{"formula": "Zr2WTiTe8", "sg": "C2/m", "xc": "hybrid DFT (HSE06)", "remark": "doubtful: it includes the strain energy of another functional's geometry", "E_f [eV/atom]": -0.66}